According to vdW-DF2, cerium cobalt boride (CeCo3B2) (space group P6/mmm) has a μ$_{spin}$(Ce) of 0.29 μB and a μ$_{spin}$(Co) of 0.05 μB.
At the PBE0 level, rhombohedral Ce$_{15}$B$_{8}$N$_{25}$ (space group #167) shows a μ$_{spin}$(Ce) of 0.93 μB.
At the LDA level, monoclinic CeWO$_{4}$Cl (space group #7) shows a μ$_{spin}$(Ce) of 0.64 μB.
At the r²SCAN level, A-type Ce$_{2}$O$_{3}$ shows a μ$_{spin}$(Ce) of 0.90 μB.